First-principles data

crystal; space group; functional; volume per atom [Å³ per atom]
BaTeSe2; P4mm, no. 99; r²SCAN; 31.9